Calculated properties

Task: estimate the VASP (PBEsol with hybrid band edges) result for BAs incorporating 10% BP and 10^19.2 beryllium atoms per cm³, grown at 725 °C with anion share 1 under a hydrogen pressure of 10^−3.5 bar and subsequently heat-treated at 575 °C (remark: an upper limit).
Answer: common logarithm of the compensating charge per cubic centimetre 12

Q: What does our DFT code (r2SCAN) give for niobium-doped MoS2 with a dopant concentration of 10^17.6 cm⁻³, grown at 700 °C and anion share 0.6 (remark: an upper limit)?
A: The common logarithm of the compensating charge per cubic centimetre is 12.

Q: What does our DFT code (r2SCAN) give for WSe2, doped with 10^20.3 cm⁻³ Nb, grown at 1100 °C with anion share 0.8 (remark: an upper limit)?
A: The common logarithm of the compensating charge per cubic centimetre is 12.

Task: estimate the VASP (PBEsol) result for beryllium-doped BAs with a dopant concentration of 10^19.67 cm⁻³, grown at 875 °C and anion share 0.6 (remark: an upper limit).
Answer: common logarithm of the compensating charge per cubic centimetre 12

Q: What does VASP (PBEsol) give for diamond (C) synthesized at 1700 °C with boron doping at a level of 10^19.7 cm⁻³ (remark: an upper limit)?
A: The common logarithm of the compensating charge per cubic centimetre is 12.

Task: estimate the VASP (PBEsol with hybrid band edges) result for tantalum-doped WS2 with a dopant concentration of 10^20.7 cm⁻³, grown at 900 °C and anion share 0.8 (remark: an upper limit).
Answer: common logarithm of the compensating charge per cubic centimetre 12

Task: estimate the VASP (PBEsol with hybrid band edges) result for SnO, doped with 10^18.15 cm⁻³ Na, grown at 325 °C with anion share 1 and 10^−2.5 bar of hydrogen, annealed at 275 °C (remark: hydrogen from H2 or its compound with the anion, whichever gives it the lower chemical potential; an upper limit).
Answer: common logarithm of the compensating charge per cubic centimetre 12

Q: What does VASP (PBEsol with hybrid band edges) give for Si with 5% Ge, doped with 10^15.4 cm⁻³ Ga, grown at 700 °C (remark: an upper limit)?
A: The common logarithm of the compensating charge per cubic centimetre is 12.